Compound & Symmetry & Functional & Remark & E$_{form}$ [eV per atom] \\
\hline
CaCuBr$_6$ & R$\bar{3}$ & r2SCAN & doubtful: it includes the strain energy of another functional's geometry & -0.92 \\